DFT results

With r2SCAN+rVV10, we obtain for hexagonal BaNi (P6_3/mmc) a first-neighbor distance r(Ni–Ni) of 2.41 Å and a NN Ba–Ni separation of 3.18 Å.
Calculations on LaMgAl (P-62m) with DFT (r2SCAN) yield a bulk modulus of 49 GPa.